DFT results

[PET-MAD-S 1.6+D3(BJ) (machine-learned potential)] ZnSnCl6 (zinc tin chloride) [#143]: transverse speed of sound in a polycrystal = 1.739 km/s, elastic Debye temperature = 202.8 K
[r2SCAN meta-GGA] CaAsP2 [#2]: transverse speed of sound in a polycrystal = 3.064 km/s, elastic Debye temperature = 363.5 K
[DFT (PBEsol)] intermetallic LaCoRhPt3 [#74] (remark: not the ground state): transverse speed of sound in a polycrystal = 2.305 km/s, elastic Debye temperature = 298.0 K
[DFT (PBEsol)] Ni3Pt5Si4 (nickel platinum silicide) [#5]: transverse speed of sound in a polycrystal = 2.276 km/s, elastic Debye temperature = 315.7 K
[DFT (PBEsol)] intermetallic TbYIn2Al4 [#123]: transverse speed of sound in a polycrystal = 3.066 km/s, elastic Debye temperature = 368.9 K
[DFT (PBEsol)] intermetallic TiMnIr6 [#187]: transverse speed of sound in a polycrystal = 3.123 km/s, elastic Debye temperature = 431.4 K
[r2SCAN meta-GGA] Ga3AlBP5 [R3m]: transverse speed of sound in a polycrystal = 4.111 km/s, elastic Debye temperature = 511.8 K
[r2SCAN meta-GGA] Be2Ge2P3Bi [#5]: transverse speed of sound in a polycrystal = 3.417 km/s, elastic Debye temperature = 416.1 K